PBEsol+DMFT predicts that Pd5Co [P4/mmm] (remark: not the ground state) has a largest long-lived d-shell local moment in the paramagnetic state of 1.874 μB and a maximum instantaneous local moment of a d shell of 2.016 μB.
PBEsol+DMFT predicts that TiRhBi [F-43m] has a largest long-lived d-shell local moment in the paramagnetic state of 0.035 μB and a maximum instantaneous local moment of a d shell of 1.601 μB.
PBEsol+DMFT gives Co₄CaSrGe₄ [Cmmm] a largest long-lived d-shell local moment in the paramagnetic state of 0.137 μB, a maximum instantaneous local moment of a d shell of 1.395 μB and a quasiparticle mass renormalisation of 1.292.
PBEsol+DMFT predicts that WMo₂B₂ [P4/mbm] has a largest long-lived d-shell local moment in the paramagnetic state of 0.048 μB, a maximum instantaneous local moment of a d shell of 1.711 μB and a quasiparticle mass renormalisation of 1.057.